Calculated properties

the surface reaction MoCl4(ads) + SiH3(ads) → MoCl3(ads) + SiH3Cl(ads) on Si-terminated Mo3Si(110) was studied in harmonic transition-state theory on RPBE//rev-vdW-DF2, where its log10(kf/s⁻¹) at 200 °C, per site at unit coverages equals 5.9, its log10(kf/s⁻¹) at 300 °C, per site at unit coverages equals 7.1, its log10(kf/s⁻¹) at 400 °C, per site at unit coverages equals 7.9 and its log10 of the site-normalized backward rate constant in s⁻¹ at unit coverages, 300 °C equals 1.1.
A free-standing (11-20) slab, 1.13 nm thick, of MoP [P-6m2] (thickness of 7 atomic planes) was studied in r2SCAN (remark: magnetic here, unlike the bulk, perhaps spuriously; functionals differ widely on its moments), where its largest local magnetic moment on any atom equals 1.39 μ_B, its lowest site magnetic moment (largest moment taken as positive) equals -0.03 μ_B and its net total of the atom-resolved magnetic moments (14-atom cell) equals 3.01 μ_B.
The reaction Br(g) → Br(surface) on Pt(111) surface carrying 15.0 adsorbed bromine atoms per nm², with no termination before adsorption (periodic surface cell, 0.80 nm² in area) was studied in rev-vdW-DF2//r2SCAN+rVV10 (remark: r2SCAN+rVV10 missed its lab check; a rebuilt layer, which a real surface needn't reach; r2SCAN+rVV10's magnetism here may be an artefact), where its coverage-averaged reaction energy, 0 → this coverage equals -2.15 eV.
layered hexagonal (held flat) GaN with Ca on 33.3% of the cation sites and Ta on 16.7% of the cation sites (stress-free, one quasi-random Ga24Ca16Ta8N48 cell) was studied in r2SCAN+rVV10 (remark: not checked against measurements), where its lattice parameter a equals 3.673 Å and its lattice parameter c equals 4.512 Å.